Task: estimate the r2SCAN meta-GGA result for Au8In2Sb [#12].
Answer: colour CIELAB (L*) 88, colour CIELAB (a*) -1, colour CIELAB (b*) 3 and colour CIELAB (C*) 3

Q: What does r2SCAN meta-GGA give for MoAuAl2 [#123]?
A: The colour CIELAB (L*) is 73, the colour CIELAB (a*) is 1, the colour CIELAB (b*) is 4 and the colour CIELAB (C*) is 4.

Q: What does r2SCAN meta-GGA give for La2Pt2Sn [#127]?
A: The colour CIELAB (L*) is 72, the colour CIELAB (a*) is 0.00, the colour CIELAB (b*) is -3 and the colour CIELAB (C*) is 3.

Q: What does r2SCAN meta-GGA give for MgCo6P4 [#187]?
A: The colour CIELAB (L*) is 76, the colour CIELAB (a*) is 1, the colour CIELAB (b*) is 6 and the colour CIELAB (C*) is 6.

Q: What does r2SCAN meta-GGA give for Mg3Ag4Al2 [#12]?
A: The colour CIELAB (L*) is 86, the colour CIELAB (a*) is 0.00, the colour CIELAB (b*) is -4 and the colour CIELAB (C*) is 4.

Q: What does r2SCAN meta-GGA give for Y4Ga12Ge [#229]?
A: The colour CIELAB (L*) is 87, the colour CIELAB (a*) is 1, the colour CIELAB (b*) is 2 and the colour CIELAB (C*) is 3.

Task: estimate the r2SCAN meta-GGA result for Nb5AlSb2 [I4/mcm].
Answer: colour CIELAB (L*) 79, colour CIELAB (a*) 0.00, colour CIELAB (b*) 3 and colour CIELAB (C*) 3

Task: estimate the r2SCAN meta-GGA result for CaMgIr [#189].
Answer: colour CIELAB (L*) 78, colour CIELAB (a*) 4, colour CIELAB (b*) 1 and colour CIELAB (C*) 4

Q: What does r2SCAN meta-GGA give for Nb2MnFe [#225]?
A: The colour CIELAB (L*) is 83, the colour CIELAB (a*) is -1, the colour CIELAB (b*) is 4 and the colour CIELAB (C*) is 4.

Task: estimate the r2SCAN meta-GGA result for La2Pt4In3Si [#115].
Answer: colour CIELAB (L*) 76, colour CIELAB (a*) 0.00, colour CIELAB (b*) 7 and colour CIELAB (C*) 7